[PET-OMAD-S (machine-learned potential)] half-Heusler TiIrAs (space group F-43m), at 2 GPa: min. optical phonon freq. at Γ (imag. as negative) = 195.6 cm^-1